Computed values

| Formula | Space group | Case | Method | Remark | Result |
|---|---|---|---|---|---|
| CH adsorbate layer on the Si termination of ZrSi2(021) (axis convention c < a < b) | - | A = 0.92 nm² | RPBE//rev-vdW-DF2 | not checked against measurements | adsorbate formation energy averaged over the layer, 1.1 nm⁻², with chemical potentials set by CH4(g) and H2(g) 1.05 eV; adsorbate formation energy averaged over the layer, 4.4 nm⁻², with chemical potentials set by CH4(g) and H2(g) 1.25 eV; adsorbate formation energy averaged over the layer, 6.6 nm⁻², with chemical potentials set by CH4(g) and H2(g) 1.54 eV |
| hexafluorobutadiene adsorbed on β-Si3N4(0001) with 6.0 NH2 and 6.0 NH per nm² | - | molecularly adsorbed at 0.67 per nm² | r²SCAN+rVV10 | not checked against measurements | Ead (negative values indicate attraction to the surface) -0.44 eV |
| the gas-phase reaction SnCl4(SMe2) → SnCl4 + Me2S | - | - | a collision-limit estimate on PBE0-D3(BJ) | not checked against measurements | upper limit of log10 k∞ (k∞ in s⁻¹) at 200 °C 12.0; upper limit of log10 k∞ (k∞ in s⁻¹) at 300 °C 13.0 |
| H-covered Si(001)-2×1 | - | reaction H* + H* → H2(g) (recombinative desorption) at facing atoms of two dimer rows (Ge-H and Ge-H), surface supercell of 2.36 nm² | rev-vdW-DF2//r²SCAN+rVV10 | not checked against measurements; the path was followed in a higher electronic state | ΔEr to the adsorbed product state, prior to desorption 1.57 eV; E_des of the gaseous product 0.07 eV |
| trigonal yttrium oxide fluoride | - | W-on-Y substitution | r²SCAN with HSE06 band edges | a charge may not be stable; the carriers may be the host's own | q_min (lowest stable charge state) -4 e |
| Be on Ta's site in amorphous Ta2N | - | mean over sites | PBEsol on r²SCAN geometries | not checked against measurements; a learned potential made the glass; sites were chosen for an easy hop of the host's atom | energy barrier for hopping into an adjacent Ta vacancy 0.68 eV |
| one F atom on free-standing monolayer 1H-MoS2 with O in place of one S of the upper face | - | - | r²SCAN+rVV10 | r2SCAN+rVV10 missed the one such barrier measured | energy of the penetration transition state with respect to the isolated atom 1.74 eV; energy relative to ½ F2 (at the transition state for passing through) 2.58 eV |
| Al(C2H5)_ads + H_ads → Al_ads + C2H6_ads on aluminum-terminated RuAl(100) | - | - | harmonic transition-state theory on optB88-vdW//rev-vdW-DF2 | the same calculation in rev-vdW-DF2 missed its lab check on barriers; a lower minimum lies just before the saddle | log10 of the site-normalized forward rate constant in s⁻¹ at unit coverages, 200 °C -1.8; log10 of the site-normalized forward rate constant in s⁻¹ at unit coverages, 300 °C 0.9; log10 of the site-normalized forward rate constant in s⁻¹ at unit coverages, 400 °C 2.8 |
| rutile germanium(IV) oxide | P4_2/mnm | diffusion of O-site F via O vacancies, path: the lowest for long-range travel, charge +1 | DFT-r2SCAN | a rival form or path lies close; a loosely converged saddle; not checked against measurements | lowest eigenvalue of the saddle-point elastic dipole tensor relative to the orientation-averaged ground state (positive for lattice expansion) 12.4 eV; intermediate principal value of the saddle-point elastic dipole tensor relative to the orientation-averaged ground state (positive = expansive) 14.8 eV; maximum eigenvalue of the elastic dipole difference P_saddle − ⟨Pgs⟩, with ⟨ ⟩ the average over orientations (positive = expansive) 35.4 eV |
| wurtzite GaN with Y on 41.7% of the cation sites | - | stress-free, one quasi-random Ga28Y20N48 cell, uniform polarization reversal through the layered hexagonal structure | HSE06 on r²SCAN+rVV10 geometries | not checked against measurements | energy barrier for polarization reversal 182.3 meV per formula unit |
| GaMe3 adsorbed on bare TiN(100) | - | coverage 0.86 per nm², intact | r²SCAN+rVV10 | - | surface distortion energy 0.14 eV; deformation energy of the adsorbate 0.62 eV; interaction term of the adsorption energy, with adsorbate and surface in their deformed geometries -2.33 eV; adsorption energy contribution from nonlocal vdW correlation -0.52 eV |
| wurtzite aluminium nitride | - | Sc-on-Al substitution, neutral, defect concentration 1 × 10²⁰ cm⁻³ | r²SCAN + T-matrix and Boltzmann transport | this method missed its lab check | mean phonon scattering rate at 2 THz due solely to defect-induced IFC changes 0.28 ns⁻¹; mean phonon scattering rate at 3 THz due solely to defect-induced IFC changes 1.6 ns⁻¹; mean phonon scattering rate at 4 THz due solely to defect-induced IFC changes 6.3 ns⁻¹; mean phonon scattering rate at 6 THz due solely to defect-induced IFC changes 77 ns⁻¹; mean phonon scattering rate at 8 THz due solely to defect-induced IFC changes 55 ns⁻¹; mean phonon scattering rate at 12 THz due solely to defect-induced IFC changes 13 ns⁻¹ |
| cleavage of hydrogen from surface-bound CH3CCH, with CH3CC and H both staying adsorbed, on θ-CuAl2(001) terminated by aluminum | - | - | rev-vdW-DF2 | - | C-H bond length in the transition state (breaking bond) 1.87 angstrom; ν_imag of the transition state (magnitude, slab frozen) 631 1/cm; net atomic Bader charges summed over the adsorbate in the transition state -2.13 e; ZPE correction to Ea,fwd -0.19 eV |
| single interstitial Cu atom in a-InGaZnO4 | - | EF halfway between the valence and conduction band edges | HSE06 on r²SCAN geometries | not checked against measurements; a learned potential made the glass | equilibrium charge state 2 e |
| HCOO_ad on the molybdenum (110) facet already bearing Cp ligands at a surface density of 2.3 nm⁻² | - | A = 1.75 nm² | r²SCAN+rVV10//rev-vdW-DF2 | the same calculation in rev-vdW-DF2 missed its lab check on clean surfaces; the clean surface's cell may differ in width | coverage-induced change in adsorption energy from the clean surface (positive if weaker) -0.11 eV |
| amorphous SiO2 surface bearing 4.1 OH groups per nm² | - | MoOCl4 adsorbed on a full inhibitor layer of bis(dimethylamino)dimethylsilane (bound by SiMe2(NMe2)2 + H* → SiC4H12N* + C2H7N; 2.1 per nm²), supercell area of 1.45 nm² | transition-state theory on optB88-vdW//r²SCAN+rVV10 | not checked against measurements; one patch of a glass that a learned potential made; the adsorbed precursor is ionized, so this holds only at about one per cell; the slab has a lower form; with estimated vibrations | activation energy for molecular desorption from the Arrhenius equation at 400 °C 0.91 eV; lg(k_des/s⁻¹), molecular desorption, T = 250 °C 7.7; lg(k_des/s⁻¹), molecular desorption, T = 400 °C 9.7; lg(k_des/s⁻¹), molecular desorption, T = 550 °C 11.0 |
| Ir(acac)3 adsorbed on Ir(111) precovered with 23.6 B per nm² | - | 1.61 nm² cell, acac: acetylacetonate | optB88-vdW//rev-vdW-DF2 | the same calculation in rev-vdW-DF2 missed its lab check on clean surfaces; the search may have missed a lower arrangement of the layer | adsorption energy, with more negative values meaning stronger binding -1.85 eV; coverage-induced change in adsorption energy from the clean surface (positive if weaker) 0.37 eV |
| an isolated pair of neutral Ge and Ba atoms | - | lowest electronic state found, relative to the separate atoms | scalar-relativistic MP2 | not checked against measurements | two-body interaction energy at 0.9 Å separation 318.9 eV; two-body interaction energy at 1 Å separation 205.3 eV; two-body interaction energy at 1.1 Å separation 136.8 eV; two-body interaction energy at 1.2 Å separation 92.84 eV; two-body interaction energy at 1.3 Å separation 63.29 eV; two-body interaction energy at 1.4 Å separation 43.02 eV |
| an extra Al atom in organosilicate glass (SiCOH) with CH2 as a quarter of its bridges | - | charge +1, Fermi level at mid-gap, mean over cells' lowest sites | DD-PBE0 on r²SCAN geometries | not checked against measurements; the glass is a bond-switching model | incorporation energy relative to an isolated Al atom -2.84 eV |
| dissociative ionization of gaseous HfHCl into HfH + Cl⁺ + 2 e⁻ by electron impact | - | - | CCSD(T)//ωB97X-D3(BJ) | not checked against measurements | thermochemical onset at 0 K 18.02 eV |
| the MnP-type NiSi(010) / CsCl-type IrAl(110) junction | - | listed from the bottom up, matched at 4:9 surface cells, strained by up to 1.9%, each crystal's close-packed rows turned from the last one's by 9° | DFT-PBEsol | the same calculation in r2SCAN missed its lab check; an idealized interface | work of adhesion (WoA) at the bottom NiSi/top IrAl interface 3.33 J/m² |
| second transition state in the aqueous cleavage of the Si-N bond of Si(OH)3-NHSiH3 (a cluster model of silicon nitride) by H3PO4 with H3O⁺ | - | 3 further explicit waters, etchant at 1 mol/L, its parts already together, associative path; at this point: Si-N breaks | B3LYP-D4/C-PCM | - | length of the Si–N bond to the leaving group 2.550 angstrom; imaginary-mode frequency νi (magnitude) 118 1/cm |
| non-crystalline In–Ga–Zn oxide with [In]:[Ga]:[Zn] = 1:4:1 | - | O atom (bonded to 2 Ga and 1 Zn; 2.91 Å from the defect) at an O vacancy holding two H (charge +2; as one H on metal and a hydroxyl; the missing O was bonded to 3 Ga; nearest metals Ga at 1.8 Å, Ga at 2.4 Å, Ga at 2.8 Å, Ga at 2.9 Å and Ga at 3.1 Å) | HSE06 on r²SCAN geometries | such values missed their lab check; a learned potential made the glass; the sign means little, as η is near 1 | ¹⁷O quadrupolar coupling constant C_Q 3.98 MHz |
| the reaction HCN* → CN* + H* on Cu(111) | - | - | harmonic transition-state theory on rev-vdW-DF2 | this method missed its lab check on barriers | log10 of the forward rate coefficient in s⁻¹ at 200 °C 4.5; log10 of the forward rate coefficient in s⁻¹ at 300 °C 6.0; log10 of the forward rate coefficient in s⁻¹ at 400 °C 7.0; base-10 logarithm of the per-site reverse rate constant in s⁻¹ at 300 °C and unit coverages 2.4; common logarithm of the reaction probability per molecule striking the surface from the gas at 300 °C -6.1 |
| otherwise clean GaN(10-10) surface | - | reaction CH3* + H* → CH2* + H2(g) (elimination from an adsorbed fragment; the group's H leaves with the other site's H) at two bonded surface atoms (Ga-CH3 and N-H), surface supercell of 1.32 nm² | transition-state theory on ωB97M-V//r²SCAN+rVV10 | not checked against measurements | log10[k(700 °C)/s⁻¹] -11.5; log10[k(900 °C)/s⁻¹] -7.3; log10[k(1100 °C)/s⁻¹] -4.2 |
| B-decorated Σ5(001) twist GB in fcc-Rh | - | solute in interstitial positions, 1.38 per nm² of boundary area | r²SCAN + Landauer transport | this method missed its lab check on pure metals' clean boundaries; the solute changed the boundary's structure; may not be converged | additional specific resistance due to the solute -0.001 fΩ m²; ASR (area-specific resistance) 0.397 fΩ m²; average electron reflection coefficient 48.6 %; Landauer G/A 1.224 ×10¹⁵ S/m² |
| non-crystalline In–Ga–Zn oxide with [In]:[Ga]:[Zn] = 5:1:6 | - | O vacancy (charge +1; the missing O was bonded to 2 In and 1 Ga; nearest metals Ga at 1.6 Å, In at 2.0 Å, Zn at 3.2 Å, Zn at 3.3 Å and In at 3.3 Å) | LAK on r²SCAN geometries | not checked against measurements; a learned potential made the glass; this form is never the stable one in HSE06 | In, Ga and H hyperfine-induced ESR width (SD of the full spectrum about its centre) 149.6 mT; rms EPR linewidth ΔB_rms (whole pattern, In, Ga and H hyperfine structure, top-contributing nucleus left out) 27.0 mT; spin delocalization (participation ratio, fraction of the ~160-atom cell) 0.059 |
| unsupported (010) thin film of β-phase (C2/m) Ga2O3 with a thickness of 7 cation layers | - | indices in the a, b, c = 12.2, 3.0, 5.8 Å setting, adsorbate-free | r²SCAN+rVV10 | this method missed its lab check; it may have no barrier to the lower form; only metastable | cation interlayer relaxation Δd_1,2 vs. bulk (counted from the higher-E_vac surface) 1.4 %; cation interlayer relaxation Δd_2,3 vs. bulk (counted from the higher-E_vac surface) -2.6 %; cation interlayer relaxation Δd_3,4 vs. bulk (counted from the higher-E_vac surface) 4.0 %; cation interlayer relaxation Δd_4,5 vs. bulk (counted from the higher-E_vac surface) -5.0 %; cation interlayer relaxation Δd_5,6 vs. bulk (counted from the higher-E_vac surface) 10.7 %; cation interlayer relaxation Δd_6,7 vs. bulk (counted from the higher-E_vac surface) -25.4 % |
| HCl-adsorbed bixbyite In2O3(111) (6.8 HCl/nm², initially bare) | - | cell area 1.78 nm² | r²SCAN+rVV10 | a rebuilt layer, which a real surface needn't reach; from a provisional projection | mean ICOHP per H-O bond, added H with 1 O neighbors -9.17 eV; ICOBI-derived mean bond order of H–O bonds formed by added H having 1 O in the first coordination shell 0.75 |
| non-crystalline In–Ga–Zn oxide with [In]:[Ga]:[Zn] = 2:2:1 | - | O atom (bonded to 1 In, 1 Ga and 1 Zn; 1.94 Å from the defect) at interstitial H (charge -1; as a hydroxyl; nearest metals Ga at 2.4 Å, Zn at 2.4 Å, Ga at 2.6 Å, In at 2.8 Å and Zn at 2.9 Å) | HSE06 on r²SCAN geometries | such values missed their lab check; a learned potential made the glass; it may ionize in a larger cell; metals trap two of the electrons, and in HSE06 such forms are almost never as stable as charge +1 | ¹⁷O quadrupolar coupling constant C_Q 4.43 MHz |
| gas-phase oxidative addition Ru(C2H5)Cp(CO) + CH4 → RuH(C2H5)(CH3)Cp(CO) | - | - | r²SCAN-D4//ωB97X-D3(BJ) | the same calculation in ωB97M-V missed its lab check on activation energies; a lower saddle may exist | H(TS) − ΣH(isolated starting reactants) at 298 K for step 2 of 2 on the singlet path 59.1 kJ/mol |
| CH2CHCH2* on Co/Si-terminated CoSi(100) with Si* preadsorbed at 15.4 nm⁻² | - | A = 1.17 nm² | RPBE//rev-vdW-DF2 | the same calculation in rev-vdW-DF2 missed its lab check on clean surfaces; the surface itself rearranges; the layer rearranges into a higher form than its reference, and a lower one may exist | reaction energy of formation from gaseous CH4 and gaseous H2 2.63 eV; coverage-induced change in adsorption energy from the clean surface (positive if weaker) -0.27 eV |